First-principles data

Calculations on W on Hf's site next to interstitial H in monoclinic HfO2 [P21/c] (charge +1, spin 1, about C1 symmetry, nucleus: O with 1 W at 2.01 Å and 2 Hf at 2.07 to 2.16 Å, 2.01 Å from the atom with the most spin) with HSE06 yield an a_iso(¹⁷O) of -0.53 MHz, a ¹⁷O anisotropic hfi parameter (A∥ − a)/2 of -2.86 MHz, a ¹⁷O nuclear quadrupole coupling e²Qq/h of -2.35 MHz, an electric field gradient asymmetry parameter of 0.65, a net unpaired spin inside the atomic Voronoi polyhedron of 0.069 electrons and a l = 1 component of the spin population in the atom's PAW sphere of 0.021 electrons.
With HSE06, we obtain for the Ti–Si complex (Ti_Ga–Si_Ga) in beta-Ga2O3 [C2/m] (charge +1, spin 1/2, on the Ga site with 4 O at a mean 1.84 Å and the Ga site with 6 O at a mean 2.00 Å, about Cs symmetry, nucleus: O with 2 Ga at 1.85 Å and 1 Ti at 1.96 Å, 1.96 Å from the atom with the most spin) an a_iso(¹⁷O) of 4.08 MHz, a ¹⁷O anisotropic hfi parameter (A∥ − a)/2 of 0.54 MHz, a ¹⁷O nuclear quadrupole coupling e²Qq/h of 5.15 MHz, an electric field gradient asymmetry parameter of 0.49, a net unpaired spin inside the atomic Voronoi polyhedron of -0.004 electrons and an atomic s spin population ρs (PAW sphere) of -0.001 electrons.
With HSE06, we obtain for Al on Mg's site next to N on O's site in MgO [Fm-3m] (charge +1, spin 1/2, about C2v symmetry, nucleus: O with 6 Mg at 2.08 to 2.11 Å, 3.01 Å from the atom with the most spin, mean of 2 alike) an a_iso(¹⁷O) of 1.46 MHz, a ¹⁷O anisotropic hfi parameter (A∥ − a)/2 of -0.12 MHz, a ¹⁷O nuclear quadrupole coupling e²Qq/h of 0.37 MHz, an electric field gradient asymmetry parameter of 0.09, a net unpaired spin inside the atomic Voronoi polyhedron of -0.002 electrons and a l = 1 component of the spin population in the atom's PAW sphere of -0.001 electrons.
Calculations on a Ni-on-Zr substitution in monoclinic ZrO2 (charge +2, spin 1, about C1 symmetry, nucleus: O with 1 Ni at 1.86 Å and 2 Zr at 2.11 to 2.17 Å, 2.59 Å from the atom with the most spin) with DD-PBE0 on HSE06 geometries (remark: a lower, rearranged state exists) yield an a_iso(¹⁷O) of -2.99 MHz, a ¹⁷O anisotropic hfi parameter (A∥ − a)/2 of -3.42 MHz, a ¹⁷O nuclear quadrupole coupling e²Qq/h of -7.99 MHz and a net unpaired spin inside the atomic Voronoi polyhedron of 0.030 electrons.